First-principles data

ωB97X-D3(BJ) predicts that the homogeneous gas reaction IrF$_{6}$ + CH$_{3}$ → IrF$_{5}$ + CH$_{3}$F (abstraction route) has an Ir–F interatomic distance for the bond that reacts in the first reactant of 1.83 angstrom, an Ir–F Mayer bond order in the first reactant (reacting bond) of 0.96 and an Ir Hirshfeld charge (first reactant) of 0.87 e.

ωB97X-D3(BJ) predicts that the reactant adduct in the vapor-phase ligand-exchange step IrF$_{6}$ + TiCl$_{4}$ → IrClF$_{5}$ + TiCl$_{3}$F (quartet) has a scissile Ir–F bond distance of 2.02 angstrom, a Mayer bond order (MBO) of the Ir–F bond cleaved during the reaction of 0.41, a scissile Ti–Cl bond distance of 2.43 angstrom, a Mayer bond order (MBO) of the Ti–Cl bond cleaved during the reaction of 0.64, a r_Ir–Cl (bond formed during the reaction) of 3.95 angstrom and an Ir-Cl MBO (bond formed on reaction) of 0.00.

ωB97X-D3(BJ) gives gaseous IrF2(NH2) (name: amidodifluoroiridium) an Ir–F distance (center to ligand) of 1.847 angstrom, an interatomic distance d(Ir-N) of 1.790 angstrom, a bond angle ∠(F–Ir–F) of 128 ° and a F–Ir–N angle of 116 °.

ωB97X-D3(BJ) gives the reactant adduct in the vapor-phase ligand-exchange step IrF$_{6}$ + AlH(CH$_{3}$)$_{2}$ → IrHF$_{5}$ + Al(CH$_{3}$)$_{2}$F (quartet) a scissile Ir–F bond distance of 2.01 angstrom, a Mayer bond order (MBO) of the Ir–F bond cleaved during the reaction of 0.44, a scissile Al–H bond distance of 1.58 angstrom, a Mayer bond order (MBO) of the Al–H bond cleaved during the reaction of 0.95, a r_Ir–H (bond formed during the reaction) of 3.89 angstrom and an Ir-H MBO (bond formed on reaction) of 0.00.

ωB97X-D3(BJ) predicts that the product-side complex on the gas-phase ligand-exchange pathway from IrF$_{6}$ + Zn(C$_{2}$H$_{5}$)$_{2}$ to Ir(C$_{2}$H$_{5}$)F$_{5}$ + Zn(C$_{2}$H$_{5}$)F (quartet) has a scissile Ir–F bond distance of 4.79 angstrom, a Mayer bond order (MBO) of the Ir–F bond cleaved during the reaction of 0.00, a scissile Zn–C bond distance of 4.84 angstrom, a Mayer bond order (MBO) of the Zn–C bond cleaved during the reaction of 0.00, a r_Ir–C (bond formed during the reaction) of 2.04 angstrom and an Ir-C MBO (bond formed on reaction) of 0.96.

ωB97X-D3(BJ) gives gaseous IrFCl3⁻ (triplet, anion of: trichlorofluoroiridium) an interatomic distance d(Ir-F) of 1.926 angstrom, an Ir–Cl distance (center to ligand) of 2.270 angstrom, a smallest ∠(Cl–Ir–Cl) of 91 °, a ∠(Cl–Ir–Cl)_max of 177 °, a minimum Cl-Ir-F angle of 89 ° and a largest ∠Cl–Ir–F of 180 °.

ωB97X-D3(BJ) predicts that the gas-phase protolysis IrF6 + HCOOH → Ir(HCOO)F5 + HF has an Ir–F interatomic distance for the bond that reacts in the first reactant of 1.83 angstrom, an Ir–F Mayer bond order in the first reactant (reacting bond) of 0.96, an Ir Hirshfeld charge (first reactant) of 0.87 e, a length of the hydrogen–oxygen bond that reacts in the second reactant of 0.97 angstrom and a H-O Mayer BO (reacting bond, reactant 2) of 0.95.